Computed values

V3Co (Pm-3n), at 300 K
functional: r2SCAN
median phonon MFP for thermal transport: 76 nm
median v_g of heat-carrying phonons: 2.3 km/s
median τ of heat-carrying phonons: 36 ps

orthorhombic LiAuS (Fddd), 300 K
functional: r2SCAN
median phonon MFP for thermal transport: 13 nm
median v_g of heat-carrying phonons: 1.3 km/s
median τ of heat-carrying phonons: 12 ps